Calculated properties

| compound | symmetry | case | lab value | functional | theoretical smallest direct gap [eV] |
|---|---|---|---|---|---|
| InGaAlP3 | P3m1 | -2.25% uniaxial strain along [1-100], other dimensions held | - | GW (G0W0 from PBE) | 1.688 |
| LiAsF6 | R-3 | -3% uniaxial strain along [11-20] | - | GW (G0W0 from PBE) | 9.989 |
| anatase HfO2 | I41/amd | +1.2% shear strain between [110] and [001] | unstrained HfO2 (phase not stated): smallest direct gap 5.9 eV | HSE06@PBE | 6.573 |
| W2S3Se | Pmm2 | +2% uniaxial strain along [001] | - | GFN1-xTB (tight binding) | 1.531 |
| SnSiO4 | Pmmm | at 5 GPa | - | r²SCAN | 2.393 |
| NaCl-type barium telluride | - | - | - | DFT-LDA | 2.150 |
| BiSbTe3 | - | nanosheet | - | HSE03 | 1.356 |
| ordered Si0.5Ge0.5 | No. 156 | under 2 GPa | - | GLLB-SC | 0.951 |